Ac4SiS3 [I4/mmm]; r2SCAN+rVV10; imaginary part of the interband dielectric function at 0.5 eV 14; imaginary part of the interband dielectric function at 0.75 eV 8.1; imaginary part of the interband dielectric function at 1 eV 4.8; imaginary part of the interband dielectric function at 1.25 eV 5.4; imaginary part of the interband dielectric function at 1.5 eV 5.3; imaginary part of the interband dielectric function at 2 eV 5.4
NiFe3V2(PO4)6 [P1]; r2SCAN+U; DOS effective mass md* of the conduction band 6.7 m_0; conduction band effective density of states Nc at 300 K 4.4e+20 cm⁻³; energy difference from the first conduction band to the next with the same spin 0.00 eV; energy of the opposite-spin conduction band minimum above the CBM 1.18 eV; effective mass of a hole (m*h) 18 m_0; m*_DOS,h 9.4 m_0